{"formula": "Hf5TiRh8In2", "sg": "P2/m", "case": "+2.4% biaxial (100) strain at constant perpendicular cell length", "xc": "r²SCAN", "theoretical band gap [eV]": 0.0}
{"formula": "Pd5Cu", "sg": "Cmmm", "case": "+1.5% biaxial (001) strain at constant perpendicular cell length", "xc": "LDA", "theoretical band gap [eV]": 0.0}